First-principles data

* Y:HfO2 in the antipolar Pbca phase, 12.5 cation% Y, with compensating V_O on 3.12% of O sites, in-plane lattice fixed to the polar phase's (001) plane at +2% biaxial strain, most stable orientation of this phase, one Hf28Y4O62 special quasirandom structure: r2SCAN+rVV10 average AIM (Bader) charge of Y 2.25 e, average AIM (Bader) charge of Hf 2.72 e, average AIM (Bader) charge of O -1.38 e
* polar o-HfO2 co-doped on the cation sublattice with Y (12.5%) and W (6.25%), unstressed, disorder represented by a single Hf26Y4W2O64 quasirandom cell: r2SCAN+rVV10 average AIM (Bader) charge of Y 2.25 e, average AIM (Bader) charge of Hf 2.73 e, average AIM (Bader) charge of W 3.12 e, average AIM (Bader) charge of O -1.35 e
* antipolar orthorhombic (Pbca) ZrO2 with Y on 12.5% of the cation sites and compensating vacancies on 3.12% of the O sites, clamped to the polar phase's (111) plane at -2% biaxial strain, in its own lowest orientation, one quasi-random Zr28Y4O62 cell: r2SCAN+rVV10 average AIM (Bader) charge of Y 2.25 e, average AIM (Bader) charge of Zr 2.68 e, average AIM (Bader) charge of O -1.36 e